{"formula": "Cu8In7CrSe8S8", "sg": "#5", "xc": "r²SCANh", "largest atomic moment [μB]": 3.14, "magnetisation [T]": 0.05}
{"formula": "Fe3Te4", "sg": "R-3", "xc": "r2SCAN", "largest atomic moment [μB]": 2.68, "magnetisation [T]": 0.51, "size of the spin polarisation at Fermi level [%]": 43, "lead of parallel spins over the best other order [meV per magnetic atom]": 5}